{"compound": "amorphous indium-zinc oxide (1:1 In:Zn)", "system": "In atom (bonded to 5 O; 2.91 Å from the defect) at an O vacancy (charge 0; the missing O was bonded to 1 In and 3 Zn; nearest metals In at 1.9 Å, Zn at 2.0 Å, Zn at 2.3 Å, Zn at 2.4 Å and In at 2.9 Å)", "method": "r²SCAN", "remark": "not checked against measurements; a learned potential made the glass; it may ionize in a larger cell; with the core hole its sign may differ", "In 1s binding energy shift in the initial-state approximation, relative to the In mean in the pristine film [eV]": -0.08, "In 1s binding energy shift in the initial-state approximation, relative to the same atom without the defect [eV]": 0.05}
{"compound": "amorphous indium-gallium oxide (1:2 In:Ga)", "system": "In atom (bonded to 5 O; to 6 O without the defect; 2.47 Å from the defect) at an O vacancy (charge +2; the missing O was bonded to 1 In and 2 Ga; nearest metals Ga at 2.0 Å, Ga at 2.3 Å, In at 2.5 Å, Ga at 2.9 Å and Ga at 3.1 Å)", "method": "r²SCAN", "remark": "not checked against measurements; a learned potential made the glass; without the cell's charged background, about 0.2 eV higher per unit of positive charge; with the core hole its sign may differ", "In 1s binding energy shift in the initial-state approximation, relative to the In mean in the pristine film [eV]": 0.19, "In 1s binding energy shift in the initial-state approximation, relative to the same atom without the defect [eV]": 0.10}
{"compound": "amorphous indium-zinc oxide (5:1 In:Zn)", "system": "In atom (bonded to 5 O; to 6 O without the defect; 2.56 Å from the defect) at an O vacancy holding one H (charge +1; as H on metal; the missing O was bonded to 3 In and 1 Zn; nearest metals In at 2.1 Å, In at 2.2 Å, In at 2.6 Å, Zn at 3.3 Å and In at 3.4 Å)", "method": "r²SCAN", "remark": "not checked against measurements; a learned potential made the glass; without the cell's charged background, about 0.2 eV higher per unit of positive charge; with the core hole its sign may differ", "In 1s binding energy shift in the initial-state approximation, relative to the In mean in the pristine film [eV]": 0.39, "In 1s binding energy shift in the initial-state approximation, relative to the same atom without the defect [eV]": 0.24}
{"compound": "amorphous phase of In-Ga-Zn-O with 3:1:2 cation stoichiometry", "system": "In atom (bonded to 6 O; 3.12 Å from the defect) at an O vacancy with one H 3.6 Å away (charge -1; as H on metal; the missing O was bonded to 3 In and 1 Ga; the metals nearest to the vacant site are Zn at 1.5 Å, Ga at 1.6 Å, In at 2.5 Å, Zn at 2.8 Å and Zn at 3.5 Å)", "method": "r²SCAN", "remark": "not checked against measurements; a learned potential made the glass; it may ionize in a larger cell; metals trap two of the electrons, and in HSE06 such forms are almost never as stable as charge +1; without the cell's charged background, about 0.2 eV higher per unit of positive charge; with the core hole its sign may differ", "In 1s binding energy shift in the initial-state approximation, relative to the In mean in the pristine film [eV]": -0.03, "In 1s binding energy shift in the initial-state approximation, relative to the same atom without the defect [eV]": -0.13}
{"compound": "amorphous indium-zinc oxide (2:1 In:Zn)", "system": "In atom (bonded to 6 O; 2.94 Å from the defect) at interstitial H (charge -1; as a hydroxyl; nearest metals Zn at 2.4 Å, In at 2.6 Å, In at 2.7 Å, Zn at 2.8 Å and In at 2.9 Å)", "method": "r²SCAN", "remark": "not checked against measurements; a learned potential made the glass; it may ionize in a larger cell; metals trap two of the electrons, and in HSE06 such forms are almost never as stable as charge +1; includes a lasting rearrangement of the glass; without the cell's charged background, about 0.2 eV higher per unit of positive charge; with the core hole its sign may differ", "In 1s binding energy shift in the initial-state approximation, relative to the In mean in the pristine film [eV]": 0.04, "In 1s binding energy shift in the initial-state approximation, relative to the same atom without the defect [eV]": 0.34}
{"compound": "amorphous phase of In-Ga-Zn-O with 3:2:1 cation stoichiometry", "system": "In atom (with a share of the trapped electrons; neighbours O at 2.20, 2.26, 2.28 and 2.36 Å; nearest metal In at 2.95 Å; 1.86 Å from the defect) at an O vacancy holding one H (charge -1; as H on metal; the missing O was bonded to 1 In, 1 Ga and 1 Zn; nearest metals In at 1.9 Å, Ga at 2.0 Å, Zn at 2.4 Å, In at 2.5 Å and Ga at 3.0 Å)", "method": "r²SCAN", "remark": "not checked against measurements; a learned potential made the glass; it may ionize in a larger cell; metals trap two of the electrons, and in HSE06 such forms are almost never as stable as charge +1; includes a lasting rearrangement of the glass; without the cell's charged background, about 0.2 eV higher per unit of positive charge; with the core hole its sign may differ", "In 1s binding energy shift in the initial-state approximation, relative to the In mean in the pristine film [eV]": 0.21, "In 1s binding energy shift in the initial-state approximation, relative to the same atom without the defect [eV]": -0.05}
{"compound": "amorphous phase of In-Ga-Zn-O with 1:1:4 cation stoichiometry", "system": "In atom (neighbours O at 2.08, 2.09, 2.12, 2.14 and 2.22 Å; nearest metal Zn at 2.96 Å), quenched structure 5, no defects", "method": "r²SCAN", "remark": "not checked against measurements; a learned potential made the glass", "In 1s binding energy shift in the initial-state approximation, relative to the In mean in the pristine film [eV]": -0.02}
{"compound": "amorphous indium-gallium oxide (3:1 In:Ga)", "system": "In atom (bonded to 6 O; 2.76 Å from the defect) at interstitial H (charge -1; as a hydroxyl; nearest metals Ga at 2.7 Å, Ga at 2.7 Å, In at 2.8 Å, In at 2.8 Å and Ga at 3.2 Å)", "method": "r²SCAN", "remark": "not checked against measurements; a learned potential made the glass; metals trap two of the electrons, and in HSE06 such forms are almost never as stable as charge +1; includes a lasting rearrangement of the glass; without the cell's charged background, about 0.2 eV higher per unit of positive charge; with the core hole its sign may differ", "In 1s binding energy shift in the initial-state approximation, relative to the In mean in the pristine film [eV]": 0.12, "In 1s binding energy shift in the initial-state approximation, relative to the same atom without the defect [eV]": 0.14}